First-principles data

Calculations on monoclinic V$_2$MnCdO$_7$ in C2 with r2SCAN+U yield a valence-band separation E$_{v1}$ − E$_{v2}$ within the VBM spin channel of 0.00 eV.
Calculations on FeVO4 in I-4 with r2SCAN+U yield a valence-band separation E$_{v1}$ − E$_{v2}$ within the VBM spin channel of 0.00 eV.
With r2SCAN+U, we obtain for monoclinic Co$_2$V$_2$O$_{11}$Se$_2$ in P2$_1$/m a valence-band separation E$_{v1}$ − E$_{v2}$ within the VBM spin channel of 0.00 eV.
Calculations on tetragonal VTaZrO$_6$ in P4$_2$nm with r2SCAN+U yield a valence-band separation E$_{v1}$ − E$_{v2}$ within the VBM spin channel of 0.00 eV.
With r2SCAN+rVV10, we obtain for trigonal ReLiRbBr$_6$ in P$\bar{3}$1c a valence-band separation E$_{v1}$ − E$_{v2}$ within the VBM spin channel of 0.00 eV.
With r2SCAN+U, we obtain for tetragonal UCaLi$_2$F$_8$ in I$\bar{4}$ a valence-band separation E$_{v1}$ − E$_{v2}$ within the VBM spin channel of 0.14 eV.
Calculations on monoclinic ZnMn$_2$P$_2$O$_8$ in C2/c with r2SCAN+U yield a valence-band separation E$_{v1}$ − E$_{v2}$ within the VBM spin channel of 0.00 eV.
Calculations on monoclinic MoPbP$_2$O$_8$ in C2/c with r2SCAN+U yield a valence-band separation E$_{v1}$ − E$_{v2}$ within the VBM spin channel of 0.00 eV.
Calculations on monoclinic MnAcCsTe$_3$ in P2$_1$/m with r2SCAN+rVV10 yield a valence-band separation E$_{v1}$ − E$_{v2}$ within the VBM spin channel of 0.03 eV.
Calculations on monoclinic Mn$_2$MgS$_4$ in P2/m with r2SCAN yield a valence-band separation E$_{v1}$ − E$_{v2}$ within the VBM spin channel of 0.01 eV.
Calculations on triclinic UNi$_2$Rb$_2$Te$_4$ in P$\bar{1}$ with r2SCAN+rVV10 yield a valence-band separation E$_{v1}$ − E$_{v2}$ within the VBM spin channel of 0.08 eV.
With r2SCAN, we obtain for monoclinic MnKS$_2$ in C2/c a valence-band separation E$_{v1}$ − E$_{v2}$ within the VBM spin channel of 0.28 eV.